Computed values

MgCdSSe (space group P3m1)
functional: WC
computed VBM–CBM gap: 1.58 eV

AlGa₅In₂N₈ (space group P3m1)
functional: PW91
mh* (harmonic average over directions): 0.563 m0

beta-P₄S₅, +5.4% shear deformation between [100] and [010]
functional: PBEsol+D3(BJ)
remark: doubtful
effective mass of electrons: 0.84 m0

B3 MgO
functional: LDA
computed VBM–CBM gap: 3.71 eV
observed: MgO (Fm-3m): band gap = 7.8 eV (direct)

TiHfSr₂O₆ (space group I4/m)
functional: PBEsol
atomic volume: 12.6 Å³/atom

HfZrTi2O8 (space group C222), +1.5% uniaxial strain along [010]
functional: PBE
strain-induced change in total energy: 1.070 meV atom⁻¹
σ_uniaxial (tensile > 0): 1.803 GPa

MoSTe (space group R3m)
functional: PBE+D3(BJ)
lowest zone-centre optic mode frequency (negative when imaginary): 162.4 cm^-1

AuInO (space group P4/mmm)
functional: SevenNet-l3i5 (machine-learned potential)
remark: doubtful: it relaxed to a cell whose proportions differ from the given one's by over 8%; without LO-TO splitting
ω_max(Γ): 188 cm^-1

RuWN₂ (space group Cc)
functional: r2SCAN
computed VBM–CBM gap: 0.00 eV

ordered Zr₀.₅Hf₀.₅O₂ (space group Cmmm)
functional: PET-OMat-S (machine-learned potential)
atomic volume: 12.9 Å³/atom

4H-Au (space group P63/mmc)
functional: AM05
D(E) averaged from about 0.2 eV below to about 0.2 eV above EF: 0.294 states/eV per atom

Ta₂YLaO₈ (space group C2), (001)-plane biaxial strain: +1.5%
functional: SevenNet-0 (machine-learned potential)
atomic volume: 13.6 Å³/atom